DFT results

Compound; Space group; Method; Remark; Result
GeAs2Te4; No. 166; r2SCAN+rVV10; -; lowest optical phonon at the zone centre (negative if imaginary) -62.21 cm⁻¹
HfTiCN; P2/m; DFT (LDA); -; density of states within about 0.2 eV of the Fermi level 0.301 states/eV per atom
Ti2CSi; No. 26; vdW-DF3-opt2; -; density of states within about 0.2 eV of the Fermi level 0.271 states/eV per atom
RbNiAsF6; No. 143; CHGNet 0.3.0 (machine-learned potential); doubtful; "shear modulus (Hill average) 8.89 GPa; Young's modulus (Hill average) 23.88 GPa; elastic constant C11 57.92 GPa; elastic constant C12 31.05 GPa; elastic constant C13 17.61 GPa; elastic constant C33 21.24 GPa"